Calculated properties

P3̄m1 Nd₂O₂S(0001)/Fd3̄m Si(111), fit 2
functional: r2SCAN+rVV10 with HSE06 band edges
remark: 4f levels left out
valence band offset ΔEv (positive if lower in the substrate): -2.28 eV
conduction band offset ΔEc (positive if lower in the substrate): 0.493 eV

Fm3̄m SrTe(100)/R3̄m KNdTe₂(101̄4)
functional: r2SCAN+rVV10 with HSE06 band edges
remark: 4f levels left out
valence band offset ΔEv (positive if lower in the substrate): -0.151 eV
conduction band offset ΔEc (positive if lower in the substrate): 0.458 eV

P63/mmc LaSeF(0001) on P63/mmc Sc2O2S(0001), fit 2
functional: r2SCAN+rVV10 with HSE06 band edges
valence band offset ΔEv (positive if lower in the substrate): 1.09 eV
conduction band offset ΔEc (positive if lower in the substrate): 0.295 eV

F4̄3m GaP(110)/F4̄3m TbNiSb(110)
functional: r2SCAN+rVV10 with HSE06 band edges
remark: 4f levels left out
valence band offset ΔEv (positive if lower in the substrate): -0.768 eV
conduction band offset ΔEc (positive if lower in the substrate): 0.997 eV